We ran DFT-r2SCAN on Co replacing Zr at the I2 fault, (0001) plane, in hexagonal Zr (P6₃/mmc) (remark: this method missed its lab check; a lower structure may be missing) and found that its change in fault energy per 1% of sites, estimated for a dilute random solid solution is -8.7 mJ/m². We ran DFT-r2SCAN on Ca replacing Pt at the coherent twin interface with (111) twin plane in cubic Pt (Fm3̄m) (remark: this method missed its lab check) and found that its change in fault energy per 1% of sites, estimated for a dilute random solid solution is -7.8 mJ/m². When Sc replacing Au at the coherent twin interface with (111) twin plane in cubic Au (Fm3̄m) is calculated with r2SCAN (VASP) (remark: this method missed its lab check), the change in fault energy per 1% of sites, estimated for a dilute random solid solution is 0.5 mJ/m². We ran DFT-r2SCAN on Ru replacing Os at the I2 fault, (0001) plane, in hexagonal Os (P6₃/mmc) (remark: this method missed its lab check) and found that its change in fault energy per 1% of sites, estimated for a dilute random solid solution is -2.2 mJ/m².